polar orthorhombic (Pca21) ZrO2 with Ce on 12.5% of the cation sites, with the dopants filling adjacent cation planes in turn, normal to the polar phase's b axis, stress-free, Zr28Ce4O64 cell by r2SCAN+rVV10 => mean Bader charge of Ce 2.42 e, mean Bader charge of Zr 2.69 e, mean Bader charge of O -1.33 e